aqueous cleavage of the Zn-O bond of Zn(OH)(H2O)2-OZn(OH)(H2O)2 (a cluster model of an oxide of In, Ga, Zn or Sn, such as IGZO or ITO) by two HF, 3 further explicit waters, etchant at 1 mol/L, its parts already together, a path on which the metal first binds the new group by B3LYP-D4/C-PCM (remark: this method missed its lab check; the metal has fewer neighbors than in many solids, so may react far more easily than its film; the metal may hold too few waters; ωB97M-V's barriers on metals are below measured ones; forms with a further bridge, which can be much lower, were left out) → Gibbs free energy rise ΔG (25 °C, between the two barrier-defining points of ωB97M-V) 40.6 kJ mol⁻¹
In-Ga-Zn oxide (amorphous, 5:1:6 metal atomic ratio), Zn atom (bonded to 4 O; 2.33 Å from the defect) at interstitial H (charge -1; as a hydroxyl; nearest metals Zn at 2.3 Å, In at 2.6 Å, In at 2.8 Å, Zn at 2.9 Å and In at 2.9 Å) by HSE06 on r2SCAN geometries (remark: such values missed their lab check; a learned potential made the glass; it may ionize in a larger cell; metals trap two of the electrons, and in HSE06 such forms are almost never as stable as charge +1) → ⁶⁷Zn quadrupole coupling C_Q (eQV_zz/h) -17.3 MHz
Al(CH₃)₃ on the Al/Sc-terminated (111) surface of Al₃Sc at an initial Cl coverage of 8.6 atoms nm⁻², 1.16 nm² cell by r2SCAN+rVV10//rev-vdW-DF2 (remark: the same calculation in rev-vdW-DF2 missed its lab check on clean surfaces) → chemisorption or physisorption energy (negative if bound) -0.60 eV
M-phase (P21/c) ZrO₂ (1̄11) film with 5 layers of metal ions and vacuum on both sides, with 4 × (O replaced by NH) on each face per 44 Å² cell by r2SCAN+rVV10 (remark: the same calculation in HSE06 missed its lab check; sensitive to the arrangement of H; the k-mesh can miss a band edge) → IP (bulk VBM, average of both sides) 5.45 eV
reaction MoH2(EtCp)2(g) + 14 O2(g) → Mo(s) + 14 CO2(g) + 10 H2(g) by rev-vdW-DF2 (remark: this method missed its lab check, putting depositions too far uphill) → electronic energy change of the reaction, ΔE -54.11 eV, ΔG at 200 °C with each gas at 1 bar -60.34 eV, ΔG at 300 °C with each gas at 1 bar -61.36 eV, ΔG at 400 °C with each gas at 1 bar -62.42 eV
atomic O on C-precovered Rh(111) (4.0 C/nm²), 1.01 nm² cell by RPBE//rev-vdW-DF2 (remark: the same calculation in rev-vdW-DF2 missed its lab check on clean surfaces) → reaction energy of formation from gaseous H₂O and gaseous H₂ 0.94 eV, E_ads − E_ads(clean surface), positive if weaker 0.33 eV
monoclinic HfO₂ (P2₁/c), N(O)-N(O) associate, charge +1, spin 1/2, on the O site with 3 Hf at a mean 2.08 Å and the O site with 3 Hf at a mean 2.08 Å, about C1 symmetry, nucleus: Hf with 6 O at 2.05 to 2.25 Å and 1 N at 2.19 Å, 2.19 Å from the atom with the most spin by PBEsol on HSE06 geometries → Voronoi atomic spin population ρ 0.010 electrons
process H₂O₂ + Zr(OH)₃(NHZrF₃) → ZrF₃(OOH) + Zr(OH)₃(NH₂) in the aqueous phase, undissociated molecules at 1 mol/L in pure water, no explicit solvent by ωB97M-V/C-PCM//B3LYP-D4 (remark: checked against only a few measurements) → reaction free energy at 25 °C -50.0 kJ mol⁻¹